Calculated properties

Task: estimate the PBE+U result for Ta2NiBa3O9 in P-3m1 (remark: in its own antiferromagnetic order).
Answer: net magnetic moment μ 0.00 Bohr magnetons per atom